Calculated properties

With SevenNet-0 (machine-learned potential), we obtain for K2PdF3Cl (Amm2) a lowest optical phonon at the zone centre (negative if imaginary) of 60.23 cm⁻¹.
Calculations on C4H4I2ZnN2 (Imma) with TASK yield a calculated band gap of 2.09 eV.
Calculations on Ag3AlF8 (C222) (+2% [100] uniaxial strain, lateral dimensions fixed) with r²SCAN-L yield a calculated band gap of 0.00 eV.
Calculations on Ti3VTe6 (R-3) with r²SCAN+rVV10 yield a density of states within about 0.2 eV of the Fermi level of 0.460 states/eV per atom, a spin polarisation near the Fermi level of 65.32 % and a largest spin moment on one atom of 2.513 μB.
With DFT-r2SCAN, we obtain for LaAg2Cd2 (I4/mmm) a density of states within about 0.2 eV of the Fermi level of 0.661 states/eV per atom.
Calculations on TiGe (Cmmm) with DFT-HSE06 yield a calculated band gap of 0.00 eV.
With DFT-PBEsol, we obtain for Ru6Al5P (Immm) a bulk modulus of 230 GPa.
With DFT-r2SCAN, we obtain for NbTaIr6 (P-6m2) a density of 19.91 g/cm³, a mean distance to the nearest neighbour of 2.738 Å, a lattice constant a of 5.549 Å, a lattice constant c of 4.463 Å and a mean distance from the Ta site to its 12 nearest neighbours of 2.769 Å.